According to r2SCAN+SOC, VW3Rh8 (space group C2/m) (remark: doubtful: it includes the strain energy of another functional's geometry) has an energy of mixing ΔE_mix (reference states: WRh2 and VRh2, both in space group I4/mmm) of 2.278 meV per atom.